{"formula": "tetragonal N2 Sr2 Zn1", "sg": "I4/mmm", "xc": "r²SCAN", "field gradient Vzz (Sr) [×10²¹ V/m²]": 9.81, "field gradient's asymmetry (Sr)": 0.00, "quadrupole coupling size (Sr) [MHz]": 72.4, "highest NQR line (Sr) [MHz]": 12.1, "field gradient Vzz (Zn) [×10²¹ V/m²]": -20.7, "field gradient's asymmetry (Zn)": 0.00}
{"formula": "hexagonal As2 Ga1 Sc6", "sg": "P-62m", "xc": "r²SCAN", "field gradient Vzz (Ga) [×10²¹ V/m²]": -7.42, "field gradient's asymmetry (Ga)": 0.00, "quadrupole coupling size (Ga) [MHz]": 30.7, "highest NQR line (Ga) [MHz]": 15.3, "field gradient Vzz (As) [×10²¹ V/m²]": 2.21, "field gradient's asymmetry (As)": 0.00}
{"formula": "orthorhombic Ag1 Ba1 Ce1 Se1 Te2", "sg": "Cmcm", "xc": "r2SCAN+rVV10", "field gradient Vzz (Ag) [×10²¹ V/m²]": -1.66, "field gradient's asymmetry (Ag)": 0.10, "field gradient Vzz (Ba) [×10²¹ V/m²]": -1.32, "field gradient's asymmetry (Ba)": 0.73, "quadrupole coupling size (Ba) [MHz]": 7.54, "highest NQR line (Ba) [MHz]": 4.09}
{"formula": "triclinic C10H18Cl2CoN6", "sg": "P-1", "xc": "r2SCAN+rVV10", "field gradient Vzz (Co) [×10²¹ V/m²]": -5.59, "field gradient's asymmetry (Co)": 0.17, "quadrupole coupling size (Co) [MHz]": 56.7, "highest NQR line (Co) [MHz]": 12.1}
{"formula": "monoclinic Bi1 Ca2 In1 Sb1", "sg": "P21/m", "xc": "r2SCAN+rVV10", "field gradient Vzz (In) [×10²¹ V/m²]": -5.63, "field gradient's asymmetry (In)": 0.86, "quadrupole coupling size (In) [MHz]": 105, "highest NQR line (In) [MHz]": 16.4, "field gradient Vzz (Bi) [×10²¹ V/m²]": -77.7, "field gradient's asymmetry (Bi)": 0.51}
{"formula": "orthorhombic Mg2 Pd1 Zn1", "sg": "Cmcm", "xc": "r²SCAN", "field gradient Vzz (Mg) [×10²¹ V/m²]": -1.24, "field gradient's asymmetry (Mg)": 0.98, "quadrupole coupling size (Mg) [MHz]": 5.96, "highest NQR line (Mg) [MHz]": 1.58, "field gradient Vzz (Pd) [×10²¹ V/m²]": 3.38, "field gradient's asymmetry (Pd)": 0.64}
{"formula": "triclinic Al1 As2 Li3 Mo2 O14", "sg": "P-1", "xc": "r²SCAN", "field gradient Vzz (Al) [×10²¹ V/m²]": -0.98, "field gradient's asymmetry (Al)": 0.75, "quadrupole coupling size (Al) [MHz]": 3.49, "highest NQR line (Al) [MHz]": 0.963, "field gradient Vzz (Mo) [×10²¹ V/m²]": -5.39, "field gradient's asymmetry (Mo)": 0.98}
{"formula": "rhombohedral C1 Sn1 V2", "sg": "R-3m", "xc": "r²SCAN", "field gradient Vzz (C) [×10²¹ V/m²]": 0.07, "field gradient's asymmetry (C)": 0.01}
{"formula": "Co-1212 (Sr2YCu2CoO7)", "xc": "r2SCAN+U", "field gradient Vzz (Sr) [×10²¹ V/m²]": -4.38, "field gradient's asymmetry (Sr)": 0.35, "quadrupole coupling size (Sr) [MHz]": 32.3, "highest NQR line (Sr) [MHz]": 5.33, "field gradient Vzz (Y) [×10²¹ V/m²]": -2.85, "field gradient's asymmetry (Y)": 0.04}
{"formula": "monoclinic Ag2 Cu1 Rb1 Te2", "sg": "C2/m", "xc": "r2SCAN+rVV10", "field gradient Vzz (Rb) [×10²¹ V/m²]": 1.78, "field gradient's asymmetry (Rb)": 0.99, "quadrupole coupling size (Rb) [MHz]": 5.74, "highest NQR line (Rb) [MHz]": 3.30, "field gradient Vzz (Cu) [×10²¹ V/m²]": 6.60, "field gradient's asymmetry (Cu)": 0.26}
{"formula": "triclinic Al1 O8 Ti1 W2", "sg": "P-1", "xc": "r2SCAN+U", "field gradient Vzz (Al) [×10²¹ V/m²]": 1.08, "field gradient's asymmetry (Al)": 0.76, "quadrupole coupling size (Al) [MHz]": 3.84, "highest NQR line (Al) [MHz]": 1.06, "field gradient Vzz (Ti) [×10²¹ V/m²]": 2.21, "field gradient's asymmetry (Ti)": 0.77}
{"formula": "InTaSe2", "sg": "P-6m2", "xc": "r²SCAN", "field gradient Vzz (In) [×10²¹ V/m²]": 9.73, "field gradient's asymmetry (In)": 0.00, "quadrupole coupling size (In) [MHz]": 182, "highest NQR line (In) [MHz]": 30.3, "field gradient Vzz (Ta) [×10²¹ V/m²]": -9.93, "field gradient's asymmetry (Ta)": 0.00}